When a surface Al atom (bonded to 4 O; 1.8 Å below the surface's top heavy atom; one of 9 alike) of bare amorphous Al2O3 is calculated with r²SCAN ΔSCF on r²SCAN+rVV10 geometries (remark: one small patch, and a learned potential made the glass), the Al 2p3/2 binding energy shift relative to the substrate peak is 0.04 eV, the initial-state term of ΔE_B(Al 2p3/2) relative to the substrate line is -0.27 eV and the final-state (screening) contribution to the Al 2p3/2 binding energy shift from the substrate line is 0.31 eV.

When the reaction Si-O + H2O → Si-OH + H-O of one molecule with one Si-O bond in borosilicate glass with four B to 15 Si (modelled as Si30B8O72) (at one 1.63 Å bond picked as typical, with the attacked Si bonded to 4 O, and the leaving O to 2 Si at an angle of 140° to the bond) is calculated with r²SCAN+rVV10 (remark: the glass is a bond-switching model), the computed zone-center band gap of the bare supercell before adding the molecule is 6.20 eV, the computed zone-center band gap of the supercell with the intact molecule next to the reaction site is 5.87 eV, the computed supercell bandgap at the Γ point in the transition state is 5.94 eV and the computed product-state energy gap of the cell at the Gamma point is 6.12 eV.

When the aqueous cleavage of the In-O bond of In(OH)2(H2O)-OGa(OH)2(H2O) (a cluster model of an oxide of In, Ga, Zn or Sn, such as IGZO or ITO) by oxalic acid (3 further explicit waters, etchant at 1 mol/L, a path on which the metal first binds the new group) is calculated with PBE0-D3(BJ)/SMD//B3LYP-D4 (remark: this method missed its lab check; no saddle was found, so a constrained structure stands in for it; includes the metal's uptake of water; the metal may hold too few waters; forms with a further bridge, which can be much lower, were left out), the Gibbs energy at 25 °C of the second transition state, where the indium–oxygen bond forms, referenced to infinitely separated reactants is -50.8 kJ/mol.

When monoclinic (P21/c) HfO2 with Be on 9.38% of the cation sites and compensating vacancies on 4.69% of the O sites (stress-free, one quasi-random Hf29Be3O61 cell) is calculated with PBEsol (remark: not checked against measurements; the polar phase is strongly distorted; a more distorted form of the stress-free polar phase is lower), the energy relative to the polar orthorhombic Pca2_1 phase is -66.4 meV per formula unit.

When zinc blende AlN with Sc on 25% of the cation sites (stress-free, one quasi-random Al36Sc12N48 cell) is calculated with LDA (remark: not checked against measurements), the total energy relative to the wurtzite structure is 40.6 meV per formula unit.

When the cleavage of the Hf–O bond by aqueous F⁻ in the Hf(OH)3-OHf(OH)3 cluster model of HfO2 (1 further explicit water, etchant at 1 mol/L, a path on which the metal first binds the new group) is calculated with r²SCAN-D4/SMD//B3LYP-D4 (remark: this method missed its lab check; the change with temperature is unreliable; the metal has fewer neighbors than in many solids, so may react far more easily than its film; the metal may hold too few waters; with so few waters the separated reactants lie too high, so the etchant seems too reactive; ωB97M-V's barriers on metals are below measured ones; forms with a further bridge, which can be much lower, were left out), the log10 of the Eyring rate constant per bond (s⁻¹) at 80 °C and 1 M etchant is 3.8.

When bilayer HfS2 in antiparallel alignment as it slides from the AbC AcB to the AbC BaC configuration (stacking listed bottom to top, anions in uppercase) is calculated with r²SCAN+rVV10, the lattice parameter fixed to that of the isolated monolayer is 3.627 Å.

We ran r²SCAN+rVV10 on a 5-layer stack of BN in Ab Ba Ac Cb Bc stacking (stacking listed bottom to top, anions in uppercase) (remark: not checked against measurements) and found that its areal binding energy per interlayer interface is 21.43 meV Å⁻², its change in electrostatic potential from the bottom vacuum to the top vacuum is 249.3 mV and its out-of-plane 2D polarisation (positive upwards) is 2.207 pC/m.

We ran r²SCAN-D4//ωB97X-D3(BJ) on the gas-phase dissociative electron attachment e⁻ + SiMeBr → SiMe + Br⁻ (remark: not checked against measurements) and found that its thermodynamic threshold energy at 0 K is 0.54 eV.

We ran PBEsol on a 5-atom Ag cluster on monolayer WSe2 (lowest form found, unreacted with the surface) (remark: the same calculation in r2SCAN+rVV10 missed its lab check; the flat form isn't level) and found that its binding energy per atom relative to isolated adatoms (positive = bound) is 1.03 eV, its detachment energy of one atom to an isolated adatom is 1.36 eV, its excess energy per atom relative to the bulk metal is 1.37 eV, its E_b/n relative to isolated gas-phase atoms (positive = bound) is 1.72 eV and its ΔE of fission into supported clusters of size 3 and 2 is 1.61 eV.

We ran r²SCAN+rVV10 on bilayer ZrSe2 in antiparallel alignment as it slides from the AbC AcB to the AbC BaC configuration (out-of-plane pressure of 2 GPa, stacking labeled bottom to top, anions in uppercase) (remark: not checked against measurements) and found that its lattice parameter fixed to that of the isolated monolayer is 3.791 Å, its change in the potential step ΔV = V(vacuum above) − V(vacuum below) is -156.8 mV, its switchable P_2D (half the absolute change in vertical dipole per area) is 0.694 pC/m, its energy barrier for interlayer sliding is 25.26 meV per unit cell, its interlayer sliding barrier per unit area is 2.029 meV Å⁻² and its critical shear stress for interlayer sliding is 465 MPa.

When wurtzite GaN with Zn on 12.5% of the cation sites and Zr on 12.5% of the cation sites (stress-free, one quasi-random Ga36Zn6Zr6N48 cell, single domain) is calculated with r²SCAN+rVV10 (remark: not checked against measurements), the C11 is 309 GPa, the C12 is 140 GPa, the C13 is 115 GPa, the C33 is 283 GPa and the C44 is 80 GPa.

We ran LDA + Landauer transport on the Mn impurity in a Σ7 [-111](321) symmetric tilt boundary of FCC Ir (replacing Ir, 3.62 solute atoms per nm²) (remark: the same calculation in r2SCAN missed its lab check on pure metals' clean boundaries; what a magnetic solute adds depends strongly on the functional; may not be converged) and found that its spin-up resistance-area product is 1.54 fΩ m² and its RA_↓ is 1.72 fΩ m².

We ran ωB97X-D3(BJ) on the activated complex through which SiH2I2 and Al(CH3)3 exchange ligands in the gas phase to form SiH2ICH3 and Al(CH3)2I (on the singlet potential energy surface) and found that its Al···I separation in the nascent bond is 2.61 Å and its Mayer bond order of the developing aluminum–iodine bond is 0.62.

We ran r²SCAN with HSE06 band edges on substitutional Nb on the Mg site in cubic MgO (space group Fm-3m, #225) (remark: such peaks were too low in GaN) and found that its E_em (radiative h⁺ capture, initial charge +1) is 2.38 eV.

When substitutional Al on the Si site next to substitutional N on the O site in low quartz (SiO2) (charge 0, spin 1, about C1 symmetry, nucleus: Si with 3 O at 1.59 Å and 1 N at 1.77 Å, 1.77 Å from the atom with the most spin) is calculated with HSE06 (remark: the isotropic part lacks core polarization), the ²⁹Si A-tensor principal component of least magnitude is 25.6 MHz, the middle principal silicon-29 HFC value by magnitude is 28.0 MHz and the ²⁹Si A-tensor eigenvalue of greatest magnitude is 28.3 MHz.

We ran B2GP-PLYP-D3(BJ)//ωB97X-D3(BJ) on F⁺ fragment ion production via e⁻ + CHFI → CHI + F⁺ + 2e⁻ in the gas phase (remark: not checked against measurements; a ground state's spin is unsure) and found that its thermodynamic threshold energy at 0 K is 22.22 eV.

We ran RPBE//rev-vdW-DF2 on RhH(PF3)4 adsorbed on Si-terminated MnP-type RhSi(011) (axes b < a < c) (remark: the same calculation in rev-vdW-DF2 missed its lab check) and found that its adsorption energy E_ads (negative = bound) is 0.37 eV and its formation energy relative to Rh(s), HF(g), PH3(g) and H2(g) is -5.24 eV.

We ran r²SCAN ΔSCF on r²SCAN+rVV10 geometries on a surface Mo atom (bonded to 10 Mo, and to S of the adsorbate; level with the adsorbate-free surface's top heavy atom; one of 3 alike) beside reacted HexSH (split into C6H13S (on Mo) and H (on Mo)) on uncovered (110) face of molybdenum (surface coverage 0.89 nm⁻²) (remark: its lab check passed, but had no case like this; other products may be lower) and found that its Mo 3d5/2 binding energy (referenced to the Fermi level, calibrated to one measured line) is 227.72 eV, its Mo 3d5/2 binding energy shift relative to the substrate peak is -0.17 eV, its initial-state term of ΔE_B(Mo 3d5/2) relative to the substrate line is -0.07 eV and its final-state (screening) contribution to the Mo 3d5/2 binding energy shift from the substrate line is -0.10 eV.

When La-doped zinc-blende Al0.75Sc0.25N (12.5% of cations replaced) (relaxed lattice parameters and positions (zero stress), one Al30Sc12La6N48 SQS, no configurational averaging) is calculated with r²SCAN+rVV10 (remark: not checked against measurements), the a-axis lattice parameter is 4.627 Å.

When the pre-reaction adduct of MoOCl4 and Si(O)(OSiH3)2 on the gas-phase pathway to MoO(OSiCl(OSiH3)2)Cl3 (singlet; second reactant: a molecular model of a silanone, which is an Si=O; surface modeled: silica) is calculated with ωB97X-D3(BJ), the entropy with respect to the infinitely separated reactants (298 K, 1 bar) is -185.7 J/(mol K), the length of the extra molybdenum-oxygen bond connecting the two reaction partners is 2.28 Å, the Mayer bond order of the additional Mo–O bond between the two reactants is 0.26 and the Σq_Hirshfeld (atoms of reactant 1) is 0.34 e.

We ran ωB97M-V//ωB97X-D3(BJ) on the gas-phase dissociative ionization e⁻ + SnCl3(OiPr) → SnCl2(OiPr)⁺ + Cl + 2 e⁻ (remark: not checked against measurements) and found that its thermodynamic threshold energy at 0 K is 11.70 eV.

When interstitial Ga in wurtzite GaN (space group P63mc) (charge +2, spin 1/2, about C3v symmetry, nucleus: N with 5 Ga at 1.95 to 2.23 Å, 1.95 Å from the atom with the most spin, mean of 3 alike) is calculated with r²SCAN on HSE06 geometries (remark: in a test radical the isotropic part was over 25% off the all-electron value), the ¹⁴N isotropic hyperfine coupling constant is 34.1 MHz and the b(¹⁴N) in A∥ = a + 2b is 3.35 MHz.

When the gas-phase electron–C2H5 collision process yielding the C2H4⁺ fragment ion, a neutral H atom and 2 free electrons (parent molecule: ethyl radical) is calculated with CCSD(T)//ωB97X-D3(BJ) (remark: not checked against measurements), the thermodynamic threshold energy at 0 K is 11.96 eV.